Within r2SCAN meta-GGA, Rb2CaP2O6 (space group R-3m) (at T = 300 K) is found to have a lattice thermal conductivity κL of an individual 100 nm crystallite along the a axis of 2.1 W/m·K, a b-axis lattice thermal conductivity of a single 100 nm grain of 2.1 W/m·K and a lattice thermal conductivity along the c axis within a single 100 nm grain of 1.7 W/m·K.

YAgHfS4 (space group Imma) (at T = 600 K) was studied in r2SCAN meta-GGA, where its lattice thermal conductivity κL of an individual 100 nm crystallite along the a axis equals 0.91 W/m·K, its b-axis lattice thermal conductivity of a single 100 nm grain equals 0.83 W/m·K and its lattice thermal conductivity along the c axis within a single 100 nm grain equals 0.77 W/m·K.

La2OS2 (space group Cmc2_1) (at T = 300 K) was studied in r2SCAN meta-GGA, where its lattice thermal conductivity κL of an individual 100 nm crystallite along the a axis equals 2.6 W/m·K, its b-axis lattice thermal conductivity of a single 100 nm grain equals 1.0 W/m·K and its lattice thermal conductivity along the c axis within a single 100 nm grain equals 1.4 W/m·K.

Within r2SCAN+rVV10, BaAgN (space group C2/m) (at T = 300 K) (remark: metallic, and in good metals electrons carry most of the heat; the lattice part leaves out scattering by electrons, so may be too high) is found to have a lattice thermal conductivity κL of an individual 100 nm crystallite along the a axis of 1.3 W/m·K, a b-axis lattice thermal conductivity of a single 100 nm grain of 0.90 W/m·K and a lattice thermal conductivity along the c axis within a single 100 nm grain of 0.68 W/m·K.

Within r2SCAN meta-GGA, KCr5S8 (space group C2/m) (at T = 600 K) is found to have a lattice thermal conductivity κL of an individual 100 nm crystallite along the a axis of 1.1 W/m·K, a b-axis lattice thermal conductivity of a single 100 nm grain of 3.2 W/m·K and a lattice thermal conductivity along the c axis within a single 100 nm grain of 0.93 W/m·K.

omeiite (OsAs2) (space group Pnnm) (at 600 K) was studied in r2SCAN meta-GGA, where its lattice thermal conductivity κL of an individual 100 nm crystallite along the a axis equals 8.4 W/m·K, its b-axis lattice thermal conductivity of a single 100 nm grain equals 9.6 W/m·K and its lattice thermal conductivity along the c axis within a single 100 nm grain equals 10 W/m·K.

Within r2SCAN+rVV10, CrZr3S8 (space group R-3m) (at T = 300 K) (remark: metallic, and in good metals electrons carry most of the heat; the lattice part leaves out scattering by electrons, so may be too high) is found to have a lattice thermal conductivity κL of an individual 100 nm crystallite along the a axis of 3.8 W/m·K, a b-axis lattice thermal conductivity of a single 100 nm grain of 3.8 W/m·K and a lattice thermal conductivity along the c axis within a single 100 nm grain of 1.2 W/m·K.

Ba2Pd(PO4)2 (space group C2/m) (at 600 K) was studied in r2SCAN meta-GGA, where its lattice thermal conductivity κL of an individual 100 nm crystallite along the a axis equals 1.3 W/m·K, its b-axis lattice thermal conductivity of a single 100 nm grain equals 2.1 W/m·K and its lattice thermal conductivity along the c axis within a single 100 nm grain equals 1.3 W/m·K.

Within r2SCAN meta-GGA, Ga4B6O15 (space group R3) (at T = 300 K) is found to have a lattice thermal conductivity κL of an individual 100 nm crystallite along the a axis of 3.0 W/m·K, a b-axis lattice thermal conductivity of a single 100 nm grain of 3.0 W/m·K and a lattice thermal conductivity along the c axis within a single 100 nm grain of 7.0 W/m·K.

Within r2SCAN meta-GGA, ZnInRhO4 (space group Imma) (at T = 300 K) is found to have a lattice thermal conductivity κL of an individual 100 nm crystallite along the a axis of 11 W/m·K, a b-axis lattice thermal conductivity of a single 100 nm grain of 9.3 W/m·K and a lattice thermal conductivity along the c axis within a single 100 nm grain of 8.3 W/m·K.

Within r2SCAN+rVV10, ScAlSe3 (space group Pnma) (at 600 K) is found to have a lattice thermal conductivity κL of an individual 100 nm crystallite along the a axis of 1.1 W/m·K, a b-axis lattice thermal conductivity of a single 100 nm grain of 4.9 W/m·K and a lattice thermal conductivity along the c axis within a single 100 nm grain of 1.2 W/m·K.

CuCrHfS4 (space group Cm) (at T = 600 K) was studied in r2SCAN meta-GGA, where its lattice thermal conductivity κL of an individual 100 nm crystallite along the a axis equals 0.80 W/m·K, its b-axis lattice thermal conductivity of a single 100 nm grain equals 2.1 W/m·K and its lattice thermal conductivity along the c axis within a single 100 nm grain equals 1.3 W/m·K.

In2CrTeO8 (space group Cmmm) (at T = 300 K) was studied in r2SCAN meta-GGA, where its lattice thermal conductivity κL of an individual 100 nm crystallite along the a axis equals 13 W/m·K, its b-axis lattice thermal conductivity of a single 100 nm grain equals 7.4 W/m·K and its lattice thermal conductivity along the c axis within a single 100 nm grain equals 13 W/m·K.

hexagonal LiZnSb (space group P63mc) (at 300 K) was studied in r2SCAN meta-GGA, where its lattice thermal conductivity κL of an individual 100 nm crystallite along the a axis equals 1.6 W/m·K, its b-axis lattice thermal conductivity of a single 100 nm grain equals 1.6 W/m·K and its lattice thermal conductivity along the c axis within a single 100 nm grain equals 1.9 W/m·K.

Al2TeS4 (space group I4/m) (at T = 600 K) was studied in r2SCAN meta-GGA, where its lattice thermal conductivity κL of an individual 100 nm crystallite along the a axis equals 2.0 W/m·K, its b-axis lattice thermal conductivity of a single 100 nm grain equals 2.0 W/m·K and its lattice thermal conductivity along the c axis within a single 100 nm grain equals 2.9 W/m·K.

CoGaAlO4 (space group P4_122) (at T = 600 K) was studied in r2SCAN+U, where its lattice thermal conductivity κL of an individual 100 nm crystallite along the a axis equals 5.1 W/m·K, its b-axis lattice thermal conductivity of a single 100 nm grain equals 5.1 W/m·K and its lattice thermal conductivity along the c axis within a single 100 nm grain equals 5.8 W/m·K.